{"formula": "Y4RuAu3", "sg": "P4/mmm", "xc": "r2SCAN meta-GGA", "ρλ along the worst axis [×10⁻¹⁶ Ω m²]": 14.6}
{"formula": "C15H13N3O4", "sg": "P21", "xc": "r2SCAN+rVV10", "n(N 2p) per atom summed over filled states": 2.9, "centre of gravity of the occupied N 2p states with respect to the top of the valence band [eV]": -5.96}